First-principles data

gas-phase reaction SiHCl3 → SiCl2 + HCl by transition-state theory on r2SCAN-D4//PBE0-D3(BJ) (remark: not checked against measurements) => log10 of the HPL rate constant k∞ in s⁻¹ at 200 °C -15.5, log10 of the HPL rate constant k∞ in s⁻¹ at 300 °C -10.3, log10 of the HPL rate constant k∞ in s⁻¹ at 400 °C -6.7
single substitutional Cu impurity in the surface plane of W(100) by BEEF-vdW on rescaled rev-vdW-DF2 geometries (remark: the same calculation in rev-vdW-DF2 missed its lab check on pure metals; a whole plane shifted sideways, so it may depend on the slab's size) => substitution energy E_sub (Cu on the W site, elemental solid reference states) -0.52 eV, seg. energy (ref. like site at depth 4.6 Å, negative favors this site) -2.21 eV
the Σ11 (332)[1-10] symmetric tilt grain boundary in rock-salt MgO by DFT (r2SCAN) (remark: from thin grains and few k-points, so it can be tenths of an eV off; the two grains' band edges are offset, which narrows the gap) => calculated energy gap 3.52 eV
amorphous HfO2 surface with an OH density of 6.7 nm⁻², reaction O-H* + butanal → O-(butanal·H)*, cell footprint 1.19 nm² by r2SCAN+rVV10 (remark: one patch of a glass that a learned potential made; other bonds change too) => dTS(H–O) of the bond formed in the reaction 1.21 angstrom, dTS(C–O) of the bond formed in the reaction 1.44 angstrom, O–H separation at the saddle point for the bond that breaks 1.20 angstrom, lower limit on the imaginary-mode wavenumber at the TS 814 cm^-1
neutral hydrolysis of the Si-O bond in the silicon oxynitride cluster model Si(NH2)3-OSiH3 in water, associative mechanism in pure water, 3 extra explicit H2O, alternative to the lowest-energy path found by PBE0-D3(BJ)/SMD//B3LYP-D4 (remark: this method missed its lab check) => activation free energy at 25 °C (largest rise from the reactants or any earlier minimum) 82.2 kJ mol⁻¹
amorphous Al2O3 surface with an OH density of 7.2 nm⁻², reaction MoOF4 → MoOF3* + F* at a full inhibitor layer of aniline (bound by aniline + OH* → C6H6N* + H2O; 4.5 per nm²), cell footprint 1.11 nm² by rev-vdW-DF2//r2SCAN+rVV10 (remark: not checked against measurements; in the adsorbed product the ligand only bridges to the surface; one patch of a glass that a learned potential made; the slab has a lower form) => reaction energy to the adsorbed products, relative to the separated reactants 0.18 eV
the aqueous oxidation of the Ge-H bond of Ge(GeH3)2(SiH3)-H (a cluster model of SiGe) by peracetic acid, 3 further explicit waters, etchant at 1 mol/L, one-step oxidation by ωB97M-V/C-PCM//B3LYP-D4 (remark: this method missed its lab check; the change with temperature is unreliable; B3LYP-D4 and ωB97M-V disagree, so the saddle may be misplaced; probably too high, as this functional overestimates saddles with a long O-O bond; ωB97M-V's barriers for Ge and SiGe are far above those from measured etch rates) => log10 of the Eyring rate constant per bond (s⁻¹) at 80 °C and 1 M etchant -9.3
Zr(NEtMe)4 adsorbed on bare monoclinic ZrO2(-111), undissociated, 0.75 molecules/nm² by r2SCAN+rVV10 => largest Δr(C–H) upon adsorption 0.014 angstrom
single Pt-for-Si substitution 0.6 Å beneath the terminating Ni layer of δ-Ni2Si(100), crystal axes b, a, c in order of increasing length by BEEF-vdW on rescaled rev-vdW-DF2 geometries (remark: the same calculation in rev-vdW-DF2 missed its lab check on pure metals; the clean slab may be magnetic) => substitution energy E_sub (Pt on the Si site, elemental solid reference states) 1.83 eV
Ir_Al at the Σ3 (111)[1-10] STGB in CsCl-type IrAl, antisite coverage of 1 atom per 0.62 nm² by DFT (PBEsol) (remark: not checked against measurements; the antisite atom relaxes over 1 Å off that site) => lowest segregation energy, referenced to a substitutional site in bulk IrAl (negative values favour segregation) -1.41 eV
surface reaction HF(ads) → F(ads) + H(ads) on Al/Ni-terminated NiAl(110) by r2SCAN+rVV10//rev-vdW-DF2 (remark: the same calculation in rev-vdW-DF2 missed its lab check) => Ea from the adsorbed reactant 0.10 eV, Ea,app (from the gas-phase reactant) -0.17 eV
amorphous In-Ga oxide (In:Ga = 3:1), O atom (bonded to 4 In; 2.88 Å from the defect) at an O vacancy holding two H (charge +2; as one H on metal and a hydroxyl; the missing O was bonded to 1 In and 2 Ga; nearest metals In at 1.8 Å, Ga at 1.8 Å, Ga at 2.7 Å, Ga at 2.9 Å and Ga at 3.5 Å) by HSE06 on r2SCAN geometries (remark: such values missed their lab check; a learned potential made the glass) => ¹⁷O QCC (C_Q) 2.61 MHz
amorphous InGaZnO4 (cooled at 270 K/ps), O atom (bonded to 1 In, 1 Ga and 1 Zn; 3.62 Å from the defect) at an O vacancy (charge 0; the missing O was bonded to 1 In, 1 Ga and 2 Zn; nearest metals Ga at 1.7 Å, In at 1.8 Å, Zn at 2.5 Å, Zn at 2.6 Å and Ga at 3.4 Å) by LAK on r2SCAN geometries (remark: such values missed their lab check; a learned potential made the glass) => ¹⁷O QCC (C_Q) -4.25 MHz
elementary step cyclo[CH2CH2CH2CHCH]* → cyclo[CH2CH2CHCHCH]* + H* on ScSi(010) (Sc/Si termination, lattice parameters c < a < b) by rev-vdW-DF2 (remark: this method missed its lab check; the program warned about an electronic state) => Ea from the adsorbed reactant 0.63 eV, Ea,app (from the gas-phase reactant) -0.23 eV
aqueous conversion of [Zr(C3H4O3)(OH)2(H2O)3] (distorted pentagonal bipyramidal, singlet, ligand bound by 1 alcohol O and 1 carboxyl O) to [Zr(C3H4O3)(OH)2(H2O)2] (octahedral, singlet, ligand bound by 1 alcohol O and 1 carboxyl O), balanced by liquid water; ligand, in any protonation state: L-lactate by ωB97M-V/SMD//B3LYP-D4 with no outer waters (remark: not checked against measurements) => ΔG° at 25 °C -9.7 kJ mol⁻¹
C1 Ta1 [Fm-3m, no. 225], Zn(Ta) center, chemical potentials bounded by the elemental phases or spontaneous vacancy formation, competing compounds not considered by PBEsol on r2SCAN geometries (remark: not checked against measurements) => Zn impurity formation energy in the Ta-rich limit, referenced to bulk Zn 2.86 eV, Zn impurity formation energy in the C-rich limit, referenced to bulk Zn 2.43 eV
Si3 Ti5 [P6_3/mcm, no. 193], Sn diffusing by the vacancy mechanism, Ti-substitutional, in a pair with V_Ti, rich limits at Δμi = 0 or zero vacancy formation energy, whichever is reached first, without other compounds by RPBE on r2SCAN geometries (remark: the same calculation in r2SCAN missed its lab check; an upper bound; diffusion in real samples may be far faster) => activation energy of diffusion with equilibrium vacancies, Ti-rich 4.71 eV, activation energy of diffusion with equilibrium vacancies, Si-rich 3.51 eV
bare cobalt(0001), reaction Ru(C6H6)(chd) → Ru(chd)* + C6H6* (Ru(C6H6)(chd) = (benzene)(1,3-cyclohexadiene)ruthenium), surface cell area 0.84 nm², p = 10 Pa by transition-state theory on rev-vdW-DF2//r2SCAN+rVV10 (remark: this method missed its lab check on sticking probabilities; a higher saddle may lie on the way; crowded by its periodic images; the adsorbed molecule has a nearly broken bond; the saddle may be that of another motion) => Arrhenius activation energy of the reaction from the adsorbed state at 250 °C 0.59 eV, log k (base 10, k in s⁻¹) for the surface reaction from the adsorbed state at 250 °C 6.9, log10 of the site-normalized forward reaction rate in s⁻¹ at 250 °C, treating the reaction as irreversible 4.2
P42/nmc tetragonal ZrO2 containing 6.25% silicon and 6.25% titanium on the metal sites, cell and ions relaxed to zero stress, single Zr28Si2Ti2O64 SQS cell by r2SCAN+rVV10 (remark: the tetragonal cell is distorted, and is tetragonal only on average; the cell is held, and may deform if free) => effective polar phonon frequency ω_eff 220 cm^-1
acetone adsorbed on Si(100)-(2×1), with one OH and one H on each dimer, and every OH on the same side of the row, undissociated, 0.85 molecules/nm² by RPBE-D3//r2SCAN+rVV10 (remark: not checked against measurements; at best metastable, as a reacted form is lower in r2SCAN+rVV10) => Ead (negative values indicate attraction to the surface) -0.63 eV
gas-phase reaction Mo2O4I4 → 2 MoO2I2 by rev-vdW-DF2//PBE0-D3(BJ) (remark: not checked against measurements) => dissociation enthalpy (T = 298 K) 18.7 kJ mol⁻¹
additional Cl atom in a-Ta4N5, mean of per-cell values, not corrected for tunneling by PBEsol + harmonic transition-state theory on rescaled r2SCAN geometries and vibrations (remark: not checked against measurements; a most stable site has a host atom moved to another place, and a lower one may have been missed; the glass itself settled at a site, which makes this unsure; an unconverged hop may be higher; leaves out a cell with no converged saddle; for H in metallic glasses such barriers are mostly above the measured ones; a learned potential made the glass; may be off by several orders of magnitude) => log₁₀ D (D in m²/s) at 25 °C -61.8, log₁₀ D (D in m²/s) at 100 °C -50.8, log₁₀ D (D in m²/s) at 400 °C -31.1
the gas-phase ion-pair formation e⁻ + MoO2H → Mo(O)H⁺ + O⁻ + e⁻ by CCSD(T)//ωB97X-D3(BJ) (remark: not checked against measurements; some of this molecule's thresholds have a large triples correction) => thermochemical threshold at 0 K 13.01 eV
Si2 Zr1 (130) [Cmcm, no. 63], outer planes as cut: Si/Si/ZrSi/Si at depths of 0.0/1.5/1.7/2.7 Å, axes: 3.7 × 14.8 × 3.7 Å by r2SCAN+rVV10//rev-vdW-DF2 (remark: not checked against measurements; the surface reconstructs far from this termination) => E_surf (at mid-range chemical potentials) 1.82 J m-2